DFT results

* Ir2ZnGe (Fm-3m): PBEsol formation energy per atom -0.20 eV atom⁻¹
* epsilon-Lu₂S₃: r2SCAN+rVV10 cell volume per atom 23.4 Å³ per atom
* Mg4ThN4 (P2/c): r2SCAN cell volume per atom 14.5 Å³ per atom
* Sc6Nb3C8 (P-1): r2SCAN formation energy per atom -0.70 eV atom⁻¹
* BiGaS₃ (P-3m1, no. 164): r2SCAN+rVV10 formation energy per atom -0.53 eV atom⁻¹
* Ce₃La₆N₁₀ (R-3m, no. 166), interstitial He atom: r2SCAN binding energy of an extra helium atom to the host lattice -1.19 eV, partial atomic volume of a single added He atom 2.5 Å³, total magnetic moment of the cell with one extra He atom relative to the pristine cell 0.00 μB
* Cd₄SSeTe₂ (Pc, no. 7): r2SCAN+rVV10 formation energy per atom -0.62 eV atom⁻¹
* F₂Hg (P-3m1, no. 164): r2SCAN+D4 formation energy per atom -1.54 eV atom⁻¹; vs experimental value: F2Hg (fluorite (C1), Fm-3m): formation enthalpy -422.6 kJ/mol (298.15 K)
* Cl₃GeTl (Pc, no. 7): r2SCAN+rVV10 formation energy per atom -1.08 eV atom⁻¹
* Ga₂MgSe₄ (Pnnm, no. 58): r2SCAN+rVV10 ρ 4.54 g cm⁻³, decomposition energy (negative if stable) 52 meV atom⁻¹, atomisation energy per atom 3.53 eV atom⁻¹
* GdHf₆O₁₆Pa (P1, no. 1): r2SCAN cell volume per atom 12.1 Å³ per atom
* Ba₂GaHoSe₅ (Cmc2₁, no. 36), pair: Ga Ho: a learned potential lowest two-atom swap energy from a machine-learned potential (MLIP-relaxed cells, no DFT relaxation) 1.40 eV, MLIP energy of the most stable alternative ordering relative to the crystal (smallest cells, or any cell if clearly below the crystal, relaxed with the MLIP but not DFT) 82 meV atom⁻¹
* V4Ni12Cu3Zn (P21/m): r2SCAN ρ 8.74 g cm⁻³, decomposition energy (negative if stable) 24 meV atom⁻¹, atomisation energy per atom 4.55 eV atom⁻¹, density of states at the Fermi level 0.59 per eV per atom
* O₇Sb₂Si₂ (P-1, no. 2): r2SCAN ρ 4.38 g cm⁻³, decomposition energy (negative if stable) 29 meV atom⁻¹, atomisation energy per atom 5.38 eV atom⁻¹
* K19BaO(CN2)8F3 (Cm), (20-1) surface: r2SCAN+rVV10 surface energy per unit area 0.42 J m⁻²
* Ge3As2P (C2/m): r2SCAN+rVV10 cell volume per atom 22.8 Å³ per atom